compound & system & method & remark & log10(net TOF / s⁻¹) at 250 °C, without competing reactions & log10(net TOF / s⁻¹) at 400 °C, without competing reactions & log10(net TOF / s⁻¹) at 550 °C, without competing reactions \\
\hline
amorphous SiO$_2$ surface with an OH density of 4.1 nm⁻² & reaction O-H* + MoO2Cl2 → O-MoO2Cl* + HCl at a full inhibitor layer of pyridine (bound by pyridine → pyridine*; 2.1 per nm²), 1.45 nm² periodic slab, gas held at 10 Pa & transition-state theory on optB88-vdW//r2SCAN+rVV10 & not checked against measurements; one patch of a glass that a learned potential made; the slab has a lower form; with estimated vibrations & 1.0 & 0.7 & 0.6 \\